First-principles data

clean monoclinic HfO₂(1̄11) slab, Cl atom (bonded to Cl) of intact adsorbed Cl2, coverage 0.76 per nm² by r2SCAN ΔSCF on r2SCAN+rVV10 geometries (remark: not checked against measurements; at best metastable, as a reacted form is lower; less sure, as electrons probably drifted into a level that the hole pulls down) → ΔBE(Cl 2p3/2) vs. Cl bonded to Cl in Cl₂(g) -2.73 eV, Cl 2p3/2 binding-energy shift due to final-state effects (relative to Cl bonded to Cl in Cl₂ gas) -2.77 eV